According to PBEsol+DMFT, VCu3 (Pm-3m) has a max. long-lived d moment (PM state) of 3.013 μB and a largest instantaneous d-shell magnetic moment of 3.273 μB.